dissociation of adsorbed AlHF into adsorbed AlH and F on the Al/Ni-terminated NiAl(110) surface
functional: r2SCAN+rVV10//rev-vdW-DF2
remark: the same calculation in rev-vdW-DF2 missed its lab check
E_TS − E_IS, with the adsorbed reactant as initial state: 0.99 eV

bond-scission step acac(ad) → CH3C(O)CHC(CH2)O(ad) + H(ad) on the Mo(111) facet, acac: acetylacetonate
functional: optB88-vdW//rev-vdW-DF2
remark: the same calculation in rev-vdW-DF2 missed its lab check
E_TS − E_IS, with the adsorbed reactant as initial state: 0.43 eV

SiCl3(a) → SiCl2(a) + Cl(a) on the Cu(111) facet
functional: rev-vdW-DF2
remark: this method missed its lab check
E_TS − E_IS, with the adsorbed reactant as initial state: 0.23 eV

AlClI(a) → AlCl(a) + I(a) on the Al-terminated (001) face of θ-CuAl2
functional: RPBE//rev-vdW-DF2
remark: the saddle has no imaginary mode on a rigid slab; the top lies below the separated reactants or products
E_TS − E_IS, with the adsorbed reactant as initial state: 0.25 eV

CH3OH(ads) → CH2OH(ads) + H(ads) on Si-terminated RhSi(011) (MnP type, axes b < a < c)
functional: rev-vdW-DF2
remark: this method missed its lab check
E_TS − E_IS, with the adsorbed reactant as initial state: 1.40 eV
saddle-point energy with respect to the gaseous reactant: 0.51 eV

decomposition of adsorbed CCHCHCCCO to adsorbed CCHCHCC and adsorbed CO on the Rh(211) surface
functional: RPBE//rev-vdW-DF2
E_TS − E_IS, with the adsorbed reactant as initial state: 0.05 eV

the reaction SiCl2* → SiCl* + Cl* on Si/Ti-terminated Ti5Si3(0001)
functional: r2SCAN+rVV10//rev-vdW-DF2
remark: the same calculation in rev-vdW-DF2 missed its lab check; run without spin, with rev-vdW-DF2's change with spin added; the program warned about an electronic state; the barrier may be too low, as DFT didn't follow the whole path; the saddle is mainly another motion than the bond's breaking
E_TS − E_IS, with the adsorbed reactant as initial state: 0.63 eV
saddle-point energy with respect to the gaseous reactant: -3.27 eV

reaction Ti(N(CH3)2)N* → TiN* + N(CH3)2* on N/Ti-terminated TiN(100)
functional: optB88-vdW//rev-vdW-DF2
remark: the same calculation in rev-vdW-DF2 missed its lab check
E_TS − E_IS, with the adsorbed reactant as initial state: 1.84 eV

SiI2N(C(CH3)(NCH(CH3)2))(CH(CH3)2)* → iPr-amd* + SiI2* on the Ni-terminated δ-Ni2Si(100) surface (axes b < a < c), iPr-amd: N,N'-diisopropylacetamidinate
functional: rev-vdW-DF2
remark: this method missed its lab check
E_TS − E_IS, with the adsorbed reactant as initial state: 0.37 eV

SiH* ⟶ H* + Si* dissociation on the Si-terminated (111) facet of CoSi2
functional: optB88-vdW//rev-vdW-DF2
remark: the same calculation in rev-vdW-DF2 missed its lab check
E_TS − E_IS, with the adsorbed reactant as initial state: 0.84 eV

dissociation of adsorbed CCHCO to adsorbed CHC and CO on the Ir(111) surface with CH3C preadsorbed at a coverage of 4.8 nm⁻², 1.03 nm² cell
functional: RPBE//rev-vdW-DF2
E_TS − E_IS, with the adsorbed reactant as initial state: 0.87 eV
activation energy of the reverse reaction from the separately adsorbed products: 1.02 eV
change in transition-state energy from the clean surface, with both energies relative to the gas: 0.72 eV

the reaction Mo(OH)Cl* → MoCl* + OH* on Mo/N-terminated β-Mo2N(001)
functional: optB88-vdW//rev-vdW-DF2
remark: the same calculation in rev-vdW-DF2 missed its lab check
E_TS − E_IS, with the adsorbed reactant as initial state: 1.14 eV

reaction Ti(CH3CH(CH2)CH3)(N(CH3)2)2Cl* → Ti(N(CH3)2)2Cl* + CH3CH(CH2)CH3* on Al-terminated Al3Ti(110)
functional: optB88-vdW//rev-vdW-DF2
remark: the same calculation in rev-vdW-DF2 missed its lab check
E_TS − E_IS, with the adsorbed reactant as initial state: 0.53 eV

*AlClF → *AlF + *Cl on RuAl(100) (Al-terminated)
functional: RPBE//rev-vdW-DF2
E_TS − E_IS, with the adsorbed reactant as initial state: 0.36 eV

the reaction C2H5* → CH3CH* + H* on Co(0001)
functional: rev-vdW-DF2
remark: this method missed its lab check
E_TS − E_IS, with the adsorbed reactant as initial state: 0.42 eV

MoF4* → MoF3* + F* on the Mo/Si-terminated (110) surface of tetragonal MoSi2
functional: rev-vdW-DF2
remark: this method missed its lab check
E_TS − E_IS, with the adsorbed reactant as initial state: 0.84 eV

CH2_ads → CH_ads + H_ads step on the Ru/Si-terminated surface of CsCl-type RuSi(110)
functional: optB88-vdW//rev-vdW-DF2
remark: the same calculation in rev-vdW-DF2 missed its lab check
E_TS − E_IS, with the adsorbed reactant as initial state: 0.27 eV

the reaction Si3H8* → SiH3SiH2* + SiH3* on Si-terminated tetragonal WSi2(112)
functional: optB88-vdW//rev-vdW-DF2
remark: the same calculation in rev-vdW-DF2 missed its lab check
E_TS − E_IS, with the adsorbed reactant as initial state: 0.62 eV
saddle-point energy with respect to the gaseous reactant: -0.02 eV

the reaction Ta(CH3)3Cl2* → Ta(CH2)(CH3)2Cl2* + H* on Si-terminated TaSi2(10-12)
functional: RPBE//rev-vdW-DF2
remark: the barrier may be too low, as DFT didn't follow the whole path; the reactant is unbound in this method, so this means little
E_TS − E_IS, with the adsorbed reactant as initial state: 0.55 eV

the reaction Ru(C2H5)Cp(CO)2* → Ru(cyclo[CCHCHCHCH])(C2H5)(CO)2* + H* on Ru(10-15) precovered with 8.9 NH per nm², 1.69 nm² cell
functional: optB88-vdW//rev-vdW-DF2
remark: the same calculation in rev-vdW-DF2 missed its lab check on clean surfaces' barriers
E_TS − E_IS, with the adsorbed reactant as initial state: 1.15 eV
saddle-point energy with respect to the gaseous reactant: -0.40 eV

reaction chain-C6* → CCCCC* + C* on Si-terminated C54-TiSi2(111), chain-C6: a chain of bare carbon atoms
functional: RPBE//rev-vdW-DF2
remark: the surface itself rearranges
E_TS − E_IS, with the adsorbed reactant as initial state: 1.43 eV

hydrogen loss from adsorbed CH3NH2 (CH3NH2* → CH3NH* + H*) on the Ni/Si-terminated NiSi(010) slab with bulk axes b < a < c
functional: r2SCAN+rVV10//rev-vdW-DF2
remark: the same calculation in rev-vdW-DF2 missed its lab check
E_TS − E_IS, with the adsorbed reactant as initial state: 0.65 eV
saddle-point energy with respect to the gaseous reactant: -0.99 eV

breakdown of CH3C(C)O already adsorbed on nickel (111) into CH3CO* and adsorbed C
functional: rev-vdW-DF2
remark: this method missed its lab check
E_TS − E_IS, with the adsorbed reactant as initial state: 1.10 eV

dissociation of adsorbed Al(CH3CH(CH2)CH3)Br into adsorbed Al(CH3CH(CH2)CH3) and adsorbed Br on the Al-terminated Al3Ta(110) surface
functional: rev-vdW-DF2
remark: this method missed its lab check
E_TS − E_IS, with the adsorbed reactant as initial state: 0.39 eV

*SiI2N(CH3)2 → *SiIN(CH3)2 + *I on NbSi2(10-12) (Si-terminated)
functional: optB88-vdW//rev-vdW-DF2
remark: the same calculation in rev-vdW-DF2 missed its lab check
E_TS − E_IS, with the adsorbed reactant as initial state: 0.25 eV

SiF2(a) → SiF(a) + F(a) on the W(110) facet
functional: r2SCAN+rVV10//rev-vdW-DF2
remark: the same calculation in rev-vdW-DF2 missed its lab check
E_TS − E_IS, with the adsorbed reactant as initial state: 0.20 eV
saddle-point energy with respect to the gaseous reactant: -2.85 eV

reaction Zr(N(CH3)2)2(Cp)* → Zr(N(CH3)2)2* + (Cp)* on Si-terminated ZrSi2(021) (axes c < a < b)
functional: rev-vdW-DF2
remark: this method missed its lab check; the saddle has no imaginary mode on a rigid slab; the barrier may be far too high, as the path may not begin at the reactant's lowest pose; DFT didn't follow the whole path
E_TS − E_IS, with the adsorbed reactant as initial state: 1.83 eV

the reaction TiBr2* → TiBr* + Br* on Al-terminated γ-TiAl(110)
functional: optB88-vdW//rev-vdW-DF2
remark: the same calculation in rev-vdW-DF2 missed its lab check
E_TS − E_IS, with the adsorbed reactant as initial state: 0.80 eV

dissociation of adsorbed IrF5 into adsorbed IrF4 and F on the Al/Ir-terminated IrAl(110) surface
functional: RPBE//rev-vdW-DF2
E_TS − E_IS, with the adsorbed reactant as initial state: 0.32 eV

*MoO(OH)Cl2 → *MoO2Cl2 + *H on Mo5Si3(110) (Si-terminated)
functional: RPBE//rev-vdW-DF2
remark: a bond is so stretched that an adsorbate may be little more than its pieces; a lower path, on which other bonds change too, may exist; the barrier may be far too high, as the path may not begin at the reactant's lowest pose
E_TS − E_IS, with the adsorbed reactant as initial state: 1.63 eV